Task: estimate the RPBE on rescaled PBEsol geometries result for the S adatom on the (0001) surface of elemental ruthenium (P6₃/mmc) (unreconstructed, with the A step (close-packed, with a square microfacet), on the vicinal (01-19) surface with terraces 10.5 Å wide on average, between A and B steps in turn, one S per 8.1 Å of step, with S at the step, bonded to 2 Ru of the step's foot, 2 Ru of the step's edge and 1 Ru of the terrace) (remark: not checked against measurements).
Answer: energy relative to the most stable terrace site -0.17 eV